DFT results

PtIrSi (space group F-43m, no. 216) | PET-OMAD-S (machine-learned potential) (remark: without LO-TO splitting) | highest Γ-point phonon frequency: 368 1/cm
half-Heusler ZrNiGe (space group F-43m) | MACE-MPA-0 (machine-learned potential) (remark: without LO-TO splitting) | highest Γ-point phonon frequency: 232 1/cm
AlCu2Pt (space group F-43m, no. 216) | EAM (force field) (remark: without LO-TO splitting) | highest Γ-point phonon frequency: 287 1/cm
Ca5SrSe6 (space group C2/m, no. 12) | PBEsol (remark: without LO-TO splitting) | highest Γ-point phonon frequency: 243 1/cm
Hf3Rh2PdAl3 (space group P-62m) | PBEsol (remark: without LO-TO splitting) | highest Γ-point phonon frequency: 334 1/cm
Cu2SrSe2 (space group P-3m1, no. 164) | MACE-MPA-0 (machine-learned potential) (remark: without LO-TO splitting) | highest Γ-point phonon frequency: 167 1/cm
VZr3HfN5 (space group I4mm, no. 107) | PBEsol (remark: not the ground state; without LO-TO splitting) | highest Γ-point phonon frequency: 663 1/cm
NiRhMg4 (space group I422, no. 97) | PBEsol (remark: without LO-TO splitting) | highest Γ-point phonon frequency: 311 1/cm
CoIrGe2 (space group P4/mmm, no. 123) | PBEsol (remark: without LO-TO splitting) | highest Γ-point phonon frequency: 240 1/cm
Mg2La3Pt2AuIn (space group Amm2) | PBEsol (remark: without LO-TO splitting) | highest Γ-point phonon frequency: 253 1/cm
BaMg2Au (space group Cmcm) | PET-OMAD-S (machine-learned potential) (remark: without LO-TO splitting) | highest Γ-point phonon frequency: 229 1/cm
BaSiSe3 (space group C2/m) | PBEsol (remark: without LO-TO splitting) | highest Γ-point phonon frequency: 460 1/cm
BiAgBaTe3 (space group P21/m, no. 11) | PET-OMat-S+D3(BJ) (machine-learned potential) (remark: without LO-TO splitting) | highest Γ-point phonon frequency: 126 1/cm
Ag2Au2Sr (space group I4/mmm, no. 139) | SevenNet-l3i5 (machine-learned potential) (remark: without LO-TO splitting) | highest Γ-point phonon frequency: 127 1/cm
LaIrGe2Si (space group I4mm) | PBEsol (remark: without LO-TO splitting) | highest Γ-point phonon frequency: 384 1/cm
VZrHf2N4 (space group R3m, no. 160) | PBEsol (remark: without LO-TO splitting) | highest Γ-point phonon frequency: 555 1/cm